Crystal  Symmetry  Case  Functional  Remark  Result
Cd4Hg3S6Se  R3m  neutral S vacancy (site 6 of 6), 42-atom cell, from the pure elements  BLYP  doubtful: it includes the strain energy of another functional's geometry  formation enthalpy 0.8 eV
Mo2P  I4/mcm  -  DFT-r2SCAN  -  cell volume per atom 14 Å³ per atom
Y3Sc4AlN8  P2  neutral Sc vacancy (site 1 of 4), 32-atom cell, from the pure elements  PET-OMat-S (machine-learned potential)  -  formation enthalpy 8.7 eV
C$_7$GeSi$_8$  F$\bar{4}$3m, cubic  C$_{\mathrm{i}}^{0}$ center, 64-atom cell  DFT-r2SCAN  -  maximum host-atom displacement 0.643 Å
MoNb  P4/nmm, tetragonal  -  PET-OMAD-S (machine-learned potential)  -  bulk modulus B$_0$ 200 GPa
Bi$_2$SSe$_2$  R3m, rhombohedral  2D sheet, 1 layer  HSE06+D3  -  ⟨d$_{NN}$⟩ 2.836 Å; vertical distance between the top and bottom atoms 6.847 Å; cell length a 4.086 Å
CoTi$_2$  -  (001) thin film, about 10 Å thick ({100} on the underlying cubic axes)  DFT-PBEsol  -  cell length a 2.953 Å; ⟨d$_{NN}$⟩ 2.501 Å; vertical distance between the top and bottom atoms 7.538 Å
Al$_4$As$_3$In$_2$Sb$_3$  P3m1, trigonal  Sb$_{\mathrm{In}}^{0}$ center (next to 4 As), 48-atom cell, from the pure elements  DFT (LDA)  doubtful: it includes the strain energy of another functional's geometry  formation enthalpy 1.7 eV
Hf5N4  R-3m  C substituting for N (site 2 of 2), 1 in 16  DFT-HSE06  -  substitution energy E$_{sub}$ 1.0 eV
iron diboride(10$\bar{1}$0)  P6$_3$/mmc, hexagonal  9.6 Å film  DFT-PBEsol  -  vacuum work function 4.7 eV
rock-salt lead selenide  Fm$\bar{3}$m, cubic  Va$_{\mathrm{Se}}^{0}$ center, 32-atom cell, Pb-rich  DFT-r2SCAN  doubtful  formation enthalpy 1.4 eV
BeCr$_2$Ru$_4$Sn  P4/mmm, tetragonal  -  DFT (LDA)  doubtful: the run may have ended in a false, metastable or unconverged electronic or spin state  magnetocrystalline anisotropy per atom (positive favours an easy axis over an easy plane) -0.014 meV atom⁻¹; uniaxial magnetocrystalline anisotropy constant K$_u$ (positive for easy axis) -0.170 MJ/m³; m$_L$ (most magnetic element) 0.002 Bohr magnetons
AlAu$_2$Zn$_2$(010)  Cmc2$_1$, orthorhombic  13.7 Å film  DFT-HSE06  doubtful: it includes the strain energy of another functional's geometry  surface energy per unit area 1.1 J/m²
ordered Cs$_{1.5}$K$_{0.5}$ScInO$_4$  C2/m, monoclinic  -  SevenNet-l3i5 (machine-learned potential)  -  G$_H$ 41.80 GPa; Hill Young's modulus E$_H$ 107.6 GPa; ω$_{max}$(Γ) of the simulation cell 486.1 cm^-1; energy relative to the composition-weighted average of K$_2$ScInO$_4$ and Cs$_2$ScInO$_4$ in their P2/m forms 14.78 meV atom⁻¹; isotropic Poisson ratio (VRH) 0.287; polycrystalline longitudinal sound velocity 5.017 km s⁻¹
InRh$_2$Ta$_2$  I4/mmm, tetragonal  -  PET-OMat-S (machine-learned potential)  -  minimum optical phonon frequency ω$_{min}$ at the Γ point (imaginary modes negative) 88.16 cm^-1
InS$_2$Sc(11$\bar{2}$0)  R$\bar{3}$m, rhombohedral  7.4 Å film  DFT-r2SCAN  -  calculated VBM–CBM gap 1.4 eV
CuPt$_2$Ti(110)  P4/mmm, tetragonal  6.8 Å film  DFT-r2SCAN  -  electronic density of states near the Fermi level (within about 0.2 eV) 0.391 states/eV per atom
Au$_4$Mg$_3$Y$_2$(10$\bar{1}$0)  P$\bar{3}$m1, trigonal  16.4 Å film  r²SCAN+D3(BJ)  doubtful: the cells may differ in a second way, such as a distortion that only some of them made, so their differences needn't come from the stated change  surface energy per unit area 1.3 J/m²
S$_2$Sc$_3$Se(001)  Immm, orthorhombic  11.1 Å film  r²SCAN+SOC  -  vacuum work function 2.8 eV
TiV2Si6  C222  neutral Si vacancy (next to 5 Si, 1 Ti and 4 V), 36-atom cell  DFT-r2SCAN  -  electronic density of states near the Fermi level (within about 0.4 eV) 0.430 states/eV per atom
BiSb$_2$Te$_3$  P$\bar{3}$m1, trigonal  P$_{\mathrm{Te}}$ center (next to 3 Sb), 1 in 18  r²SCAN+D3(BJ)  doubtful  substitution energy E$_{sub}$ 0.9 eV
CsCl-type MnNi  -  Pb$_{\mathrm{Mn}}$ center, 1 in 16  DFT (LDA)  -  electronic density of states near the Fermi level (within about 0.4 eV) 0.910 states/eV per atom; spin polarization ratio near the Fermi energy -35.43 %; total spin magnetic moment of the cell 63.37 Bohr magnetons; maximum spin magnetic moment on a single atom 3.404 Bohr magnetons
Cu3Mo2O9  P-1  H substituting for O (site 3 of 9), 1 in 18  DFT-r2SCAN  doubtful  substitution energy E$_{sub}$ 3.3 eV
MoSeTe$_3$Zr  P3m1, trigonal  Va$_{\mathrm{Te}}^{0}$ center (site 3 of 3), 24-atom cell, from the pure elements  optB86b-vdW  doubtful: it includes the strain energy of another functional's geometry  formation enthalpy 1.6 eV